PBE+D3(BJ) predicts that P_S in Hf₂SSeTe₂ (#156) (1 in 4) has a ΔE_sub of 1.80 eV.

r²SCAN+rVV10 predicts that Al_Mg (site 2 of 3) in MgO₂Sn (#6) (1 in 6) (remark: doubtful: it includes the strain energy of another functional's geometry) has a ΔE_sub of 0.73 eV.

PBE gives N substituting for O (next to 2 Ru and 1 W) in WRuO4 (Cmmm) (under -2% of biaxial strain in the (010) plane ({110} on the underlying tetragonal axes), 1 in 16) a ΔE_sub of 2.43 eV.

PBE+D3 predicts that Li_Cd in CdCl₄Mg (#12) (1 in 6) (remark: doubtful: it includes the strain energy of another functional's geometry) has a ΔE_sub of 0.27 eV.

WC predicts that Br substituting for Te in CdBeSeTe (P3m1) (1 in 9) (remark: doubtful: it includes the strain energy of another functional's geometry) has a ΔE_sub of 1.14 eV.

PBE gives Ti_Hf in C₄HfNb₃ (#166) (1 in 4) a ΔE_sub of 0.32 eV.

MACE-MPA-0 (machine-learned potential) predicts that Se_P (next to 4 Si) in CuP₃Si₂ (#156) (1 in 12) has a ΔE_sub of 0.77 eV.

PBEsol predicts that Cd substituting for In in chalcopyrite CuInSe2 (I-42d) (1 in 8) has a ΔE_sub of 0.22 eV.